HSE06+D3(BJ) gives Ag2RhBr6 (P-31m) a calculated energy gap of 0.00 eV.